DFT (PBE) run on ZrOHCl (Pmm2), (001) biaxial strain, ε = +0.8% finished: near-Fermi-level density of states (DOS, window half-width ≈ 0.2 eV) = 0.573 states/eV per atom, average Fermi velocity = 2.153 10⁵ m/s, E_strained − E_unstrained = 0.849 meV per atom, mean biaxial stress (tension positive) = 1.461 GPa